Q: What does PBEsol give for Ti2SnC MAX phase in P63/mmc?
A: The density is 6.46 g/cm³, the energy above competing phases is -51 meV/atom and the states at Fermi level is 0.45 per eV per atom.
Experimentally, it has a density of 6.4 g/cm³ (theoretical density from lattice parameters).

Q: What does r2SCAN give for MgAl3SiAs5 in C2221, orthorhombic?
A: The density is 3.66 g/cm³, the energy above competing phases is 15 meV/atom and the cohesive energy is 3.68 eV/atom.